Calculations on LiZnAsO4 in I-4, No. 82 with PET-OMAD-S+D3(BJ) (machine-learned potential) (remark: without LO-TO splitting) yield a highest optical phonon frequency at Γ of 795 1/cm.

With r2SCAN, we obtain for YVCu2Te4 in P2/m, No. 10 (remark: without LO-TO splitting) a highest optical phonon frequency at Γ of 196 1/cm.

Calculations on HfVSe4 in P2/m with rVV10 yield a cell volume per atom of 23.3 Å³/atom.

With B3LYP, we obtain for CaY2F8 in C2/m, No. 12 (remark: without LO-TO splitting) a highest optical phonon frequency at Γ of 516 1/cm.

Calculations on MnAu5 in P-62m, No. 189 (external pressure of 6 GPa) with PBEsol+DMFT yield a calculated band gap Eg of 0.00 eV.

Calculations on Ti2PtS4Se2 in P3m1, No. 156 with HSE06+D3(BJ) (remark: doubtful: it includes the strain energy of another functional's geometry) yield an enthalpy of formation of -1.12 eV/atom.

With HSE06, we obtain for NiW3B4 in Cm, No. 8 (remark: doubtful: the cell and its end members may not have kept one structure) an energy of mixing ΔE_mix (reference states: WB and NiB, both in space group Cmcm) of 59.23 meV per atom.

Calculations on CsK2InCl4 in P2/m, No. 10 with DD-RSH-CAM yield a calculated band gap Eg of 5.89 eV.

Calculations on Pt2Al3 in P-3m1 with r2SCAN yield a unit-cell edge length a of 4.209 angstrom, a unit cell dimension c of 5.195 angstrom, a ρ of 9.816 g/cc and an average distance from each atom to its closest neighbor of 2.514 angstrom. In the lab, it shows a = 4.209 Å (hexagonal). In the lab, Pt2Al3 (phase not stated) shows a density of 9.862 g/cm³ (phase stable below 1794 K, X-ray).

With HSE06+BSE, we obtain for K2TeO3 in P321, No. 150 a ground-state direct-exciton binding energy of 1.770 eV, an optical gap (lowest bright exciton) of 3.382 eV and a n(589 nm) with excitonic effects of 1.845.

With BLYP, we obtain for RhNiCuAl3 in Amm2, No. 38 a density of electronic states g(E) within roughly 0.2 eV on either side of the Fermi level of 0.352 states/eV per atom.

Calculations on Cs4Ag2PAs in Amm2 with optB88-vdW yield a hole effective mass mh* harmonically averaged over directions of 1.041 m_0.